Computed values

[DFT-LDA] TaTi (space group Pm-3m) (remark: doubtful: it includes the strain energy of another functional's geometry): ΔH_mix from the Im-3m end members Ta and Ti = 43.25 meV atom⁻¹
[DFT (PBE)] cubic TaTi3 (space group No. 225) (remark: doubtful: the cell and its end members may not have kept one structure): ΔH_mix from the Im-3m end members Ta and Ti = 11.44 meV atom⁻¹